{"compound": "the reaction CH3C(CH)O* → CH3CCH* + O* on Al-terminated NiAl(100)", "method": "r2SCAN+rVV10//rev-vdW-DF2", "remark": "not checked against measurements", "ΔEr (each adsorbed species calculated separately) [eV]": -0.64}